Simulation summary

## CH₄ adsorbed at a fluorinated α-Al₂O₃(0001) surface carrying 5.1 singly coordinated and 5.1 bridging F atoms per nm², coverage 0.73 × 10¹⁴ cm⁻², molecular state
r2SCAN+rVV10 results
closest nonbonded contact between adsorbate H and surface Al: 3.03 Å
largest-magnitude change in C-H bond length on adsorption (signed): 0.005 Å